Computed values

r²SCAN predicts that Nd3Tl5 (Cmcm) has a plasma frequency of 2.71 eV, a v_F,rms of 3.90 ×10⁵ m/s, a ρ·λ of 28.1 ×10⁻¹⁶ Ω m², a min. plasma freq. of 2.45 eV, a max. plasma freq. of 2.86 eV and a best-axis ρλ of 26.0 ×10⁻¹⁶ Ω m². r²SCAN gives As₂MnRh (Pmn2₁) a plasma frequency of 3.35 eV, a v_F,rms of 4.26 ×10⁵ m/s, a ρ·λ of 19.8 ×10⁻¹⁶ Ω m², a min. plasma freq. of 3.12 eV, a max. plasma freq. of 3.62 eV and a best-axis ρλ of 16.4 ×10⁻¹⁶ Ω m². r²SCAN gives CuIr₄Y₅ (P4/mmm) a plasma frequency of 3.52 eV, a v_F,rms of 5.14 ×10⁵ m/s, a ρ·λ of 22.8 ×10⁻¹⁶ Ω m², a min. plasma freq. of 3.45 eV, a max. plasma freq. of 3.66 eV and a best-axis ρλ of 21.7 ×10⁻¹⁶ Ω m². r²SCAN gives CuIrNi (Cmcm) a plasma frequency of 4.50 eV, a v_F,rms of 3.23 ×10⁵ m/s, a ρ·λ of 8.89 ×10⁻¹⁶ Ω m², a min. plasma freq. of 3.34 eV, a max. plasma freq. of 5.26 eV and a best-axis ρλ of 6.83 ×10⁻¹⁶ Ω m². r²SCAN predicts that InSi₃Sr₄ (Pmm2) has a plasma frequency of 2.18 eV, a v_F,rms of 5.03 ×10⁵ m/s, a ρ·λ of 54.4 ×10⁻¹⁶ Ω m², a min. plasma freq. of 0.38 eV, a max. plasma freq. of 2.90 eV and a best-axis ρλ of 28.1 ×10⁻¹⁶ Ω m². r²SCAN predicts that In₂MgSrZn (I4mm) has a plasma frequency of 5.69 eV, a v_F,rms of 8.67 ×10⁵ m/s, a ρ·λ of 13.5 ×10⁻¹⁶ Ω m², a min. plasma freq. of 4.98 eV, a max. plasma freq. of 6.02 eV and a best-axis ρλ of 12.2 ×10⁻¹⁶ Ω m². r²SCAN gives Ag₂Sc₈Zn (C2/m) a plasma frequency of 0.83 eV, a v_F,rms of 1.40 ×10⁵ m/s, a ρ·λ of 112 ×10⁻¹⁶ Ω m², a min. plasma freq. of 0.68 eV, a max. plasma freq. of 0.90 eV and a best-axis ρλ of 95.6 ×10⁻¹⁶ Ω m². r²SCAN predicts that Au₃Pd₆Sb (P2₁/m) has a plasma frequency of 4.00 eV, a v_F,rms of 5.24 ×10⁵ m/s, a ρ·λ of 17.2 ×10⁻¹⁶ Ω m², a min. plasma freq. of 3.53 eV, a max. plasma freq. of 4.38 eV and a best-axis ρλ of 14.7 ×10⁻¹⁶ Ω m².